Q: What does BEEF-vdW on rescaled rev-vdW-DF2 geometries give for one Sb-for-Si substitution 4.4 Å deep in tetragonal WSi2(112) with Si termination (remark: the same calculation in rev-vdW-DF2 missed its lab check on pure metals)?
A: The substitutional impurity formation energy (μ_Sb set by gaseous SbH3 minus 3/2 H2, μ_Si by bulk solid Si) is 0.78 eV.

Q: What does HSE06 on r2SCAN geometries give for an O atom (bonded to 1 In and 3 Zn; 3.94 Å from the defect) at interstitial H (charge +1; as a hydroxyl; nearest metals Zn at 2.4 Å, In at 2.5 Å, Zn at 2.6 Å, In at 2.6 Å and In at 2.7 Å) in amorphous In-Zn mixed oxide with a molar In-to-Zn ratio of 1:1 (remark: such values missed their lab check; a learned potential made the glass)?
A: The electric quadrupole coupling constant C_Q of the O-17 nucleus is -3.67 MHz.

Q: What does r2SCAN+rVV10 give for the reaction Si-N + HCl → Si-Cl + H-N of one molecule with one Si-N bond in amorphous SiOCN with 11% H (modelled as Si40O40N18C10H14) (at one 1.72 Å bond picked for a low transition state, with the attacked Si bonded to 1 O and 3 N, and the leaving N to 1 H and 2 Si at angles of 116° and 116° to the bond, at the transition state) (remark: the glass is a bond-switching model; the highest of 2 saddles; the attacked bond doesn't fully break)?
A: The imaginary vibrational frequency with the remaining glass atoms frozen is 293 1/cm, the Si–N distance (attacked atom to leaving atom) is 1.72 Å, the Si–Cl distance (attacked atom to the molecule's Cl) is 3.88 Å, the Cl(molecule)–H(transferred) distance is 1.29 Å and the internuclear distance r from the migrating H to the leaving-group N is 2.49 Å.

Task: estimate the DFT (r2SCAN) result for the complex formed by Ge-site Al and a vacant O site (Al(Ge)–Va(O)) in rutile GeO2 (defect charge of +1).
Answer: O Bader charge (one atom, 1.8 Å from the defect center) -1.38 e, O Bader charge averaged over 2 atoms located 2.0 Å from the center of the defect -1.38 e, O Bader charge (one atom, 2.2 Å from the defect center) -1.39 e, Ge Bader charge (one atom, 2.5 Å from the defect center) 2.50 e, O Bader charge (one atom, 2.8 Å from the defect center) -1.41 e and O Bader charge averaged over 4 atoms located 2.9 Å from the center of the defect -1.27 e